C2Cl4N3P (space group Cmcm) (-1.5% biaxial strain in the (010) plane) was studied in r2SCAN+D4, where its energy relative to the unstrained cell equals 0.585 meV/atom and its mean in-plane stress, positive in tension equals -0.351 GPa.
Within r2SCAN+D3(BJ), gray As (ε_[1-100] = -1%, uniaxial) is found to have an energy relative to the unstrained cell of 0.177 meV/atom and a uniaxial stress, positive in tension of -0.582 GPa.
Within MACE-MPA-0 (machine-learned potential), FeAgO4 (space group I-4) (+1.6% biaxial strain in the (100) plane) is found to have an energy relative to the unstrained cell of 1.748 meV/atom and a mean in-plane stress, positive in tension of 1.052 GPa.
plattnerite (PbO2) (ε_biax = +3% in the (001) plane) was studied in PBEsol, where its energy relative to the unstrained cell equals 10.71 meV/atom and its mean in-plane stress, positive in tension equals 4.182 GPa.